Simulation summary

an extra Ge atom in amorphous SiO2, charge +1, mean over cells' lowest sites by r²SCAN (remark: this method missed its lab check; a learned potential made the glass) => distance from Ge to its nearest atom 2.15 Å